ωB97M-V/SMD//B3LYP-D4 with no outer waters run on aqueous [Pt(NH3)2(OH)4], octahedral, singlet finished: IAO charge on Pt = 1.67 e, average IAO charge per NH3 ligand = 0.32 e, mean IAO partial charge on the OH ligands = -0.58 e, partial charge on the most positive H atom from intrinsic atomic orbital analysis = 0.379 e